Calculated properties

SnGaRu2La2 [Cm] by r2SCAN => reflectivity for light of wavelength 450 nm 45 %, reflectivity for light of wavelength 550 nm 52 %, reflectivity for light of wavelength 633 nm 50 %, reflectivity for light of wavelength 650 nm 49 %